First-principles data

1. Ba3Nb8O13 [Pmmm]: r²SCAN+rVV10 density 7.03 g/cm³, energy above competing phases 47 meV/atom, cohesive energy 6.81 eV/atom, states at Fermi level 0.33 per eV per atom